Simulation summary

Calculations on the Hf-O pair (Hf_{Y}–O_{i}) in cubic yttrium oxide (charge 0, spin 1/2, on the Y site with 6 O at a mean 2.28 Å, about C1 symmetry, nucleus: Y with 7 O at 2.23 to 2.52 Å, 2.52 Å from the atom with the most spin) with r2SCAN on HSE06 geometries (remark: this charge is never the stable one; the isotropic part lacks core polarization) yield a ⁸⁹Y isotropic hyperfine coupling constant of 0.32 MHz and an axial component b of the ⁸⁹Y hyperfine tensor (where A∥ = a + 2b) of -1.42 MHz.